Task: estimate the RPBE on rescaled rev-vdW-DF2 geometries result for As in place of one Si atom in the top plane of the Si-terminated C54-TiSi2(111) surface (axes a < b < c) (remark: the same calculation in rev-vdW-DF2 missed its lab check on pure metals; the clean surface is partly reconstructed).
Answer: E_subst for As replacing Si, with μ(As) = E(AsH3, gas) − (3/2)E(H2, gas) and μ(Si) = E(solid Si) per atom -0.98 eV and energy of segregation from the corresponding site 4.4 Å deep to this site (negative if favorable) -0.81 eV

Q: What does rev-vdW-DF2 give for a single Ta_Si defect 4.4 Å beneath the Si-terminated t-MoSi2(112) surface (remark: this method missed its lab check on pure metals)?
A: The substitution energy E_sub (Ta on the Si site, elemental solid reference states) is 1.57 eV.